First-principles data

tetragonal ordered MgS0.5Se0.5 in P-4m2 was studied in GGA-PBEsol, where its wavenumber of the lowest-lying optical phonon at the Brillouin zone centre (negative if imaginary) equals 96.64 cm⁻¹.

trigonal LaO3Y in P3m1 (keeping the LaScO3 lattice) was studied in GW (G0W0@PBEsol), where its calculated lowest direct band-gap energy E_dir equals 6.151 eV.

Within r²SCAN, hexagonal BrCl2Na3 in P-6m2 (+1.5% isotropic strain within the (0001) plane) is found to have a calculated band gap Eg of 4.70 eV.

tetragonal Al2FeRu in P4/mmm (at 6 GPa) was studied in GGA-PBE, where its lattice parameter a equals 2.924 angstrom, its lattice parameter c equals 5.829 angstrom, its crystal density equals 7.026 g/cc and its average nearest-neighbor distance equals 2.515 angstrom.